DFT results

4H-SiC (space group P63mc), Cl on C's site next to interstitial H, 4H polytype, charge +1, spin 1/2, on the quasi-cubic site of C, about C1 symmetry, nucleus: H with 1 Si at 1.47 Å, part of the defect, 5.31 Å from the atom with the most spin; DD-PBE0 on HSE06 geometries; ¹H Fermi contact coupling 5.68 MHz; T(¹H) (A∥ = A$_{iso}$ + 2T) 0.28 MHz; Voronoi spin population of the atom 0.003 electrons